Calculated properties

Within PBEsol ΔSCF on r2SCAN+rVV10 geometries, a surface Mo atom (bonded to 10 Mo, and to F of the adsorbate; level with the adsorbate-free surface's top heavy atom; one of 5 alike) beside reacted SF4 (split into S (on Mo) and 4 × F (on Mo)) on clean Mo(110) surface (coverage 0.89 per nm²) (remark: its lab check passed, but had no case like this; other products may be lower) is found to have a Mo 3d5/2 BE (vs. E<sub>F</sub>, one-point calibration to experiment) of 227.81 eV and a molybdenum 3d5/2 core-electron binding energy shift (ΔCEBE) from the same level in the substrate of -0.09 eV.